Computed values

r2SCAN meta-GGA gives tetragonal Tl3Ga5Te8 (P422) an energy of formation of -0.40 eV/atom.
DD-r²SCANH with spin-orbit coupling predicts that tetragonal BiCdO2Br (I4mm) has an excess of the least direct gap over the band gap by DD-r2SCANH of 0.15 eV.
HSE06 hybrid DFT gives orthorhombic Y2HfO5 (Cmcm) an energy of formation of -3.69 eV/atom.
r2SCAN meta-GGA gives monoclinic Sc2InS4 (C2/m) a net moment of 0.00 μB/atom.
r²SCAN+U gives SrCu3Mn4O12 (Im-3) an energy of formation of -1.71 eV/atom.
r2SCAN meta-GGA predicts that orthorhombic Mn3Fe(100) (Immm) has a work function of 3.82 eV.
r²SCAN+rVV10 predicts that orthorhombic Rb5AsS4Br2 (Amm2) has a density of 3.04 g/cm³, an energy above competing phases of 69 meV/atom and a cohesive energy of 3.16 eV/atom.
r2SCAN meta-GGA predicts that ZrMnIr (Imma) has an energy of formation of -0.71 eV/atom.
Meep, on r²SCAN predicts that Zr2InN (P63/mmc) has a wire-grid extinction ratio at 193 nm of 22.7 dB and a wire-grid transmittance at 193 nm of 30 %.
r2SCAN meta-GGA gives monoclinic LiMgAg4 (C2/m) a net moment of 0.00 μB/atom.
r2SCAN meta-GGA predicts that Sm2Pd3Si5 (Ibam) has a bulk modulus of 136 GPa.
HSE06+D3 predicts that orthorhombic PbHfS3 (Pnma) has a computed least direct gap of 1.82 eV, a density of 7.15 g/cm³ and an energy above competing phases of -23 meV/atom. Experiment gives it a density of 6.84 g/cm³ (orthorhombic, X-ray density).
derived from AMSET without the carriers' screening of phonons (r²SCAN's bands fitted to HSE06's, with spin-orbit coupling), and from the phonons' Boltzmann equation (r²SCAN+rVV10) predicts that monoclinic InSbS3 (P21/m) has a peak figure of merit with electrons at 600 K for the lattice scaled from 300 K of 0.33.
r2SCAN meta-GGA gives tetragonal CuAl3P2Te2 (P-4m2) a density of 4.05 g/cm³, an energy above competing phases of 39 meV/atom and a cohesive energy of 3.80 eV/atom.
r2SCAN meta-GGA gives trigonal Sn3Te2Se(21-32) (P-3m1) (remark: perhaps lowered by a distortion) a surface energy of 0.19 J/m2.
r²SCAN+rVV10, from the Fermi surface gives tetragonal CaIrSn (P4/nmm) a mean plasma frequency of 3.39 eV.